crystal & space group & system & method & remark & result \\
\hline
Cs$_2$TeI$_6$ & Fm-3m, #225 & 1 GPa & PBEsol & without LO-TO splitting & maximum zone-center phonon frequency (no LO-TO splitting) 169 cm-1 \\
BaPb$_2$P$_2$ & P-3m1, #164 & - & PBEsol & - & E$_f$ -0.3 eV atom⁻¹ \\